1. reduced-density amorphous InGaZnO₄ (ρ = 4.75 g cm⁻³), O atom (bonded to 1 Ga and 2 Zn; 3.91 Å from the defect) at interstitial H (charge -1; as a hydroxyl; nearest metals Zn at 2.6 Å, Zn at 2.6 Å, In at 2.7 Å, Ga at 2.8 Å and Ga at 3.1 Å): HSE06 on r²SCAN geometries (remark: such values missed their lab check; a learned potential made the glass; metals trap two of the electrons, and in HSE06 such forms are almost never as stable as charge +1) C_Q (e²qQ/h) of ¹⁷O 4.49 MHz